First-principles data

We ran r2SCAN+rVV10 on 2H-molybdenum sulfoselenide in P63mc and found that its compression modulus is 55 GPa.
We ran r2SCAN+SOC on NaGaOSe in Pmc21 and found that its valence-band spin splitting is 0.00 meV, its SOC-induced conduction-band spin splitting is 0.00 meV and its CB spin-splitting coefficient α is 0.09 eV Å.